MACE-MPA-0 (machine-learned potential) run on tetragonal SrPt₂GeAl in I4̄m2, tetragonal finished: G_H = 27.81 GPa, Young's modulus (Voigt–Reuss–Hill average) = 75.30 GPa, elastic stiffness constant C11 = 121.4 GPa, elastic stiffness constant C12 = 54.69 GPa, elastic stiffness constant C13 = 74.68 GPa, elastic stiffness constant C33 = 127.8 GPa
MACE-MPA-0+D3(BJ) (machine-learned potential) run on rhombohedral Be₃Zn₂O₅ in R3m, rhombohedral finished: G_H = 58.59 GPa, Young's modulus (Voigt–Reuss–Hill average) = 157.5 GPa, elastic stiffness constant C11 = 261.0 GPa, elastic stiffness constant C12 = 108.0 GPa, elastic stiffness constant C13 = 94.83 GPa, elastic stiffness constant C33 = 421.2 GPa